First-principles data

| Compound | Symmetry | Case | Method | Separation of the cadmium–sulfur neighbours most extended by the load at 12.5% applied tensile strain [angstrom] | Separation of the cadmium–sulfur neighbours most extended by the load at 15% applied tensile strain [angstrom] | Separation of the cadmium–sulfur neighbours most extended by the load at 17.5% applied tensile strain [angstrom] | Separation of the cadmium–sulfur neighbours most extended by the load at 20% applied tensile strain [angstrom] | Separation of the cadmium–sulfur neighbours most extended by the load at 22.5% applied tensile strain [angstrom] |
|---|---|---|---|---|---|---|---|---|
| CdS | F-43m | in tension along [100], other stresses relaxed | r2SCAN meta-GGA | 2.574 | 2.584 | 2.596 | 2.608 | 2.623 |